| crystal | space group | case | theory | computed band gap [eV] |
|---|---|---|---|---|
| KNaCu2Te2(11-20) surface | P-3m1 | 11.0 Å thick layer | HSE | 2.13 |